HSE06 + SOC run on ZnSe/MgS on ZnS0.75Se0.25(001) finished: electron barrier from the first layer into the second = 0.412 eV, hole barrier from the first layer into the second = 1.80 eV, computed first layer's gap = 2.33 eV, computed second layer's gap = 4.54 eV